DFT results

Task: estimate the PBEsol result for a (10-10) slab of AuCuSn2 (approximately 7 Å thick, with Sb on the outermost Sn sites).
Answer: electron work function 4.94 eV

Task: estimate the LDA result for TaNbSb2 (100) (space group Imm2) (thickness t = 5.5 Å).
Answer: electron work function 4.49 eV

Task: estimate the PBEsol result for TiVO4 (010) (space group Cmmm) (thickness t = 9.9 Å).
Answer: electron work function 5.27 eV

Q: What does PBEsol give for BaGe5 (110) (space group Imma) (thickness t = 6.3 Å)?
A: The electron work function is 3.97 eV.

Q: What does PBE give for hexagonal titanium diboride (11-20) (thickness t = 7.5 Å)?
A: The electron work function is 4.64 eV.
In experiments on TiB2 (P6/mmm), the work function is 3.95 eV (Richardson constant A = 35 A/cm2/K2, thermionic emission).

Task: estimate the PBEsol result for Pd2Ni3 (001) (space group Immm) (thickness t = 20.3 Å).
Answer: electron work function 4.58 eV

Task: estimate the PBE result for LaAu2Sn (110) (space group Fm-3m) (thickness t = 5.1 Å).
Answer: electron work function 3.63 eV

Q: What does PBE give for NaMo3Se3 (0001) (space group P63/m) (thickness t = 6.8 Å)?
A: The electron work function is 4.23 eV.

Q: What does LDA give for a (100) slab of PdPtS2 (~9 Å slab cut parallel to {101} of the tetragonal parent structure, with Te occupying the outermost S sites)?
A: The electron work function is 5.07 eV.

Q: What does PBEsol give for the (100) surface of W5Mo2 (space group Fmmm) (7.9 Å film)?
A: The electron work function is 4.32 eV.

Q: What does PBE give for a (10-10) slab of NaHg2 (ca. 14 Å thick)?
A: The electron work function is 3.83 eV.

Task: estimate the rev-vdW-DF2 result for an ultrathin sheet of MoAsBr (space group R3m) (N = 2 layers) (remark: doubtful).
Answer: electron work function 6.01 eV

Task: estimate the RPBE result for the (100) surface of TaNbAsP (space group Imm2) (5.1 Å film).
Answer: electron work function 4.20 eV

Q: What does r2SCAN give for fcc copper (111) (thickness t = 8.4 Å)?
A: The electron work function is 4.78 eV.
Experimentally, the (111) surface of Cu (Fm-3m) has a work function of 4.86 eV (single crystal, (111) face, photoelectric).

Q: What does PBE give for TiNbAl6 (010) (space group C2/m) (thickness t = 9.6 Å)?
A: The electron work function is 4.35 eV.

Task: estimate the WC result for NiAs-type PtSn (10-10) (thickness t = 10.7 Å) (remark: doubtful).
Answer: electron work function 4.43 eV

Q: What does PBEsol give for ZrTi2N2O (110) (space group I4mm) (thickness t = 8.7 Å)?
A: The electron work function is 2.41 eV.

Q: What does PBEsol give for delta1-molybdenum mononitride (11-20) (thickness t = 8.5 Å)?
A: The electron work function is 4.39 eV.
When MoN (phase not stated) is measured, the work function is 5.33 eV (capacitor top electrode material).

Task: estimate the PBEsol result for WMo3N2 (100) (space group Imm2) (thickness t = 8.4 Å).
Answer: electron work function 4.12 eV

Task: estimate the PBEsol result for 211 MAX phase Nb2AlC (10-10) (thickness t = 5.4 Å).
Answer: electron work function 4.34 eV

Q: What does r2SCAN+rVV10 give for TiNiGe2 (010) (space group Pmn21) (thickness t = 11.5 Å)?
A: The electron work function is 4.12 eV.

Task: estimate the PBE result for dhcp potassium metal (10-10) (thickness t = 12.2 Å).
Answer: electron work function 2.35 eV
In experiments on K (Im-3m), the work function is 2.22 eV (average over surfaces).

Task: estimate the PBEsol result for the (010) surface of NiP (space group Pbca) (10.3 Å film).
Answer: electron work function 5.13 eV

Task: estimate the PBE result for a (001) slab of iron monoboride (FeB) (approximately 8 Å thick, with Ni on the outermost Fe sites).
Answer: electron work function 5.04 eV